Computed values

With r2SCAN, we obtain for AlGaIn3Sb5 (Cm, No. 8) a Sb-site bond length averaged over the 4 nearest neighbours of 2.770 Å.
Calculations on Ga3AlSb3As (Cm) with r2SCAN yield a Sb-site bond length averaged over the 4 nearest neighbours of 2.647 Å.
Calculations on SbAlPAs (Cc) with PBEsol yield a Sb-site bond length averaged over the 4 nearest neighbours of 2.715 Å.
Calculations on Hg2Ge2P3Sb (C2, No. 5) with PBEsol yield a Sb-site bond length averaged over the 4 nearest neighbours of 2.679 Å.
Calculations on VSb4 (C2/c, No. 15) with PBEsol yield a Sb-site bond length averaged over the 4 nearest neighbours of 2.794 Å.
With r2SCAN, we obtain for Sb2SeSTe (Cc, No. 9) a Sb-site bond length averaged over the 4 nearest neighbours of 2.839 Å.
Calculations on Mg4SbPN6 (Cm, No. 8) with r2SCAN yield a Sb-site bond length averaged over the 4 nearest neighbours of 1.980 Å.
With r2SCAN, we obtain for Al2GaN2Sb (Cm, No. 8) a Sb-site bond length averaged over the 4 nearest neighbours of 2.694 Å.
With r2SCAN, we obtain for AlIn2P2Sb (Cm, No. 8) a Sb-site bond length averaged over the 4 nearest neighbours of 2.750 Å.
With r2SCAN, we obtain for Tl3InP2Sb2 (C2) a Sb-site bond length averaged over the 4 nearest neighbours of 2.866 Å.
Calculations on HfBaSb2O8 (C2/m, No. 12) with r2SCAN yield a Sb-site bond length averaged over the 4 nearest neighbours of 1.875 Å.
With PBEsol, we obtain for Al3InN3Sb (Pm, No. 6) a Sb-site bond length averaged over the 4 nearest neighbours of 2.617 Å.